Computed values

Task: estimate the HISS result for CuHg2InSe4 (I-4) (+0.5% biaxial strain in the (001) plane).
Answer: computed band gap 0.71 eV

Task: estimate the WC result for Ca2LaBiO6 (C2/m, No. 12).
Answer: computed band gap 1.58 eV

Task: estimate the HISS result for Sc4TiVNi6 (C2/m) (at 15 GPa).
Answer: computed band gap 0.00 eV

Task: estimate the HSE06 result for Os3As2 (P-3m1).
Answer: computed band gap 0.00 eV